xieite (FeCr2O4), neutral chromium-on-iron antisite defect, 42-atom host supercell
functional: r²SCAN
total magnetic moment per cell: 0.003 Bohr magnetons
largest atomic spin magnetic moment: 3.515 Bohr magnetons

Mg7Zn (P-6m2), neutral Zn-on-Mg antisite (site 1 of 3), 48-atom cell
functional: HISS
remark: doubtful
DOS within ~0.4 eV of E_F: 0.269 states/eV per atom

In2Si2O7 (C2/m), Li substituting for In, 1 in 6
functional: r²SCAN
ΔE_sub: 4.57 eV

triclinic KBr3 (P-1, no. 2), (0 0 1) surface, film thickness 14.0 Å
functional: N12-SX
electron affinity: 3.83 eV

Cd2Al3InO8 (R-3m)
functional: GGA-PBEsol
formation energy from the elements: -2.24 eV per atom

CaNiGe (P4/nmm), (100) surface, 12.4 Å film
functional: SCAN+rVV10
work function φ: 3.37 eV

orthorhombic ordered In0.5Ga0.5Se (Pmm2, no. 25)
functional: rVV10
Voigt–Reuss–Hill shear modulus: 14.21 GPa
modulus of elasticity (Hill average): 36.60 GPa
Hill-averaged Poisson ratio: 0.288

tetragonal Mg4VO5 (I4/m, no. 87), (0 0 1) surface, film thickness 6.4 Å
functional: HSE
remark: not the ground state
calculated band gap: 1.54 eV

monoclinic Ca3Zn2Si4 (C2/m, no. 12), (0 1 0) surface, film thickness 8.2 Å
functional: r2SCAN+rVV10
work function φ: 3.59 eV

tetragonal MgNi2P2 (I4/mmm, no. 139), platinum-on-nickel substitution, sublattice concentration 1/10
functional: r²SCAN
DOS within ~0.4 eV of E_F: 0.396 states/eV per atom

rhombohedral Ta3V3RhNi (R3, no. 146)
functional: LAK
DOS within ~0.4 eV of E_F: 0.903 states/eV per atom

monoclinic Hf3VS2Se6 (Cm, no. 8), neutral missing sulfur atom (next to 1 Hf and 2 V), 36-atom host supercell
functional: r2SCAN+D3(BJ)
DOS within ~0.4 eV of E_F: 0.146 states/eV per atom
spin polarisation in the vicinity of the Fermi level: 93.76 %
total magnetic moment per cell: 5 Bohr magnetons
largest atomic spin magnetic moment: 1.956 Bohr magnetons

Nb4SiBi2, (100) thin film, thickness ≈ 10 Å, indices referred to the ordered cell
functional: SOGGA
work function φ: 4.20 eV

orthorhombic YRu2GeC (Cmcm, no. 63), lanthanum-on-yttrium substitution, dopant: La, 25%
functional: r²SCAN
DOS within ~0.4 eV of E_F: 0.572 states/eV per atom

RbK2PtO4 (I-4m2), (100) surface, 15.8 Å film
functional: r²SCAN
avg. NN distance r_NN: 2.191 Å
geometric slab thickness excluding atomic radii: 14.85 Å
shortest nearest-neighbor distance: 1.837 Å

orthorhombic Fe2GeO5 (Cmcm, no. 63), (0 0 1) surface, film thickness 14.2 Å
functional: GGA-PBEsol
work function φ: 5.88 eV

Ni3In (P63/mmc)
functional: HSE
DOS within ~0.4 eV of E_F: 0.376 states/eV per atom
spin polarisation in the vicinity of the Fermi level: -36.59 %
largest atomic spin magnetic moment: 0.700 Bohr magnetons

monoclinic WCr5 (C2/m, no. 12), (1 0 0) surface, film thickness 8.6 Å
functional: HSE12s
DOS within ~0.2 eV of E_F: 0.557 states/eV per atom

Nb3B4 (Immm), (010) surface, 6.6 Å film
functional: r2SCAN+rVV10
surface energy per unit area: 4.13 J/m²

cubic TiMnRuSn (F-43m, no. 216), (1 1 0) surface, film thickness 4.3 Å
functional: GGA-PBEsol
remark: doubtful
work function φ: 4.18 eV

rhombohedral ordered Cd0.5Hg0.5S (R3m, no. 160), copper-on-mercury substitution, sublattice concentration 1/7
functional: optB88-vdW
calculated largest eigenvalue gap in the neighborhood of the Fermi level: 0.222 eV
calculated HOMO-LUMO energy gap ΔE_HL: 0.000 eV

tetragonal AgHg2AlS4 (I-42m, no. 121), lead-on-silver substitution, sublattice concentration 1/5
functional: HSE
calculated largest eigenvalue gap in the neighborhood of the Fermi level: 1.516 eV
calculated HOMO-LUMO energy gap ΔE_HL: 0.000 eV

MgMnIn4S8 (R3m)
functional: GGA-PBEsol
formation energy from the elements: -0.71 eV per atom

tetragonal Pt7Ga2Sn (I4/mmm, no. 139), (1 0 0) surface, film thickness 6.1 Å
functional: PET-MAD-S 1.6 (machine-learned potential)
surface energy per unit area: 1.66 J/m²

BaSrV4Mo2O16 (C2/m)
functional: BEEF-vdW
calculated band gap: 0.00 eV

Na2UF6 (P321), neutral Na vacancy, 27-atom cell
functional: PBEsol+U
calculated HOMO-LUMO energy gap ΔE_HL: 0.000 eV

rhombohedral Hf3S3Se2Te (R3, no. 146), two-dimensional (2D) nanosheet, layer number N = 1
functional: LDA+SOC
electron affinity: 5.15 eV

tetragonal PuPd2Si2 (I4/mmm, no. 139), (1 0 0) surface, film thickness 4.0 Å
functional: PBEsol+SOC
remark: not the ground state
surface energy per unit area: 1.68 J/m²

Y2Ga3ScN6 (C2)
functional: HSE
remark: doubtful: the cell and its end members may not have kept one structure
excess enthalpy over a mechanical mixture of C2/m Y5ScN6 and C2/m Ga5ScN6: 96.66 meV/atom

monoclinic In2Ga2N3As (Cm, no. 8), neutral missing indium atom (next to 2 N), 32-atom host supercell
functional: r²SCAN
maximum atomic displacement in the host lattice: 0.545 Å

orthorhombic CaCr2B6 (Immm, no. 71), molybdenum-on-chromium substitution, sublattice concentration 1/6
functional: GGA-PBEsol
DOS within ~0.4 eV of E_F: 0.413 states/eV per atom

tetragonal MoRh6Sn (P4/mmm, no. 123)
functional: r²SCAN
a: 3.875 Å
unit cell dimension c: 7.789 Å
calculated density: 11.82 g/cc
avg. NN distance r_NN: 2.691 Å
mean interatomic distance between tin and its 12 nearest neighbouring atoms: 2.793 Å